DFT results

Formula; Method; per-atom electron population of the occupied Th(6d) states; per-atom electron population of the occupied Th(5f) states; Mean energy of the filled thorium 5f states measured from the Fermi level [eV]; per-atom electron population of the occupied As(4s) states; Mean energy of the filled arsenic 4s states measured from the Fermi level [eV]; per-atom electron population of the occupied As(4p) states
rock salt thorium monoarsenide; r2SCAN+rVV10; 2.7; 0.5; -1.92; 1.4; -11.04; 3.6